Computed values

DD-PBE0 on HSE06 geometries run on 4H-SiC, pair made of a Mg-for-Si substitution and an As-for-Si substitution, 4H polytype, charge 0, spin 1/2, on the quasi-cubic site of Si and the quasi-cubic site of Si, about C1 symmetry, nucleus: As with 4 C at 1.86 to 1.93 Å, part of the defect, 5.01 Å from the atom with the most spin finished: quadrupole coupling constant e²qQ/h of ⁷⁵As = -39.7 MHz, atomic spin population (Voronoi partitioning) = 0.002 electrons
PBEsol on HSE06 geometries run on diamond-cubic Ge (space group Fd-3m), As on Ge's site next to a vacancy of Ge, at the measured lattice, charge -2, spin 1/2, about Cs symmetry, nucleus: As with 3 Ge at 2.47 to 2.48 Å, part of the defect, 3.52 Å from the atom with the most spin (remark: probably depends on the cell's size; sensitive to the k-mesh) finished: quadrupole coupling constant e²qQ/h of ⁷⁵As = -74.4 MHz, atomic spin population (Voronoi partitioning) = 0.007 electrons